Computed values

Formula & Case & Method & Remark & Result \\
\hline
the reaction cyclo[CH(SiCl2)CHCHCHCH]* → cyclo[CH(SiCl)CHCHCHCH]* + Cl* on Si-terminated Mo5Si3(110) & - & r2SCAN+rVV10//rev-vdW-DF2 & the same calculation in rev-vdW-DF2 missed its lab check; the barrier may be too low, as DFT didn't follow the whole path & E$_a$ from the adsorbed reactant 0.44 eV \\
the reaction SiFI2* → SiI2* + F* on Si/Ti-terminated Ti5Si3(0001) & - & RPBE//rev-vdW-DF2 & the program warned about an electronic state; the saddle has no imaginary mode on a rigid slab; the barrier may be too low, as DFT didn't follow the whole path & E$_a$ from the adsorbed reactant 0.68 eV \\
elementary step MoO$_2$I$_2$* → MoOI$_2$* + O* on H-covered Mo(321) with 10.8 preadsorbed H atoms per nm² & periodic surface cell of 1.11 square nanometres & r2SCAN+rVV10//rev-vdW-DF2 & the same calculation in rev-vdW-DF2 missed its lab check on clean surfaces' barriers; the layer rearranges into a higher form than its reference, and a lower one may exist; it may split as it lands & E$_a$ from the adsorbed reactant 0.65 eV \\
the reaction Ru(Me-amd)2(CO)2* → Ru(CH3NC(CH3)NCH2)(Me-amd)(CO)2* + H* on Al/Ru-terminated RuAl(110) & Me-amd: N,N'-dimethylacetamidinate & rev-vdW-DF2 & this method missed its lab check & E$_a$ from the adsorbed reactant 0.30 eV; E$_{TS}$ − E(gas-phase reactant) -3.99 eV \\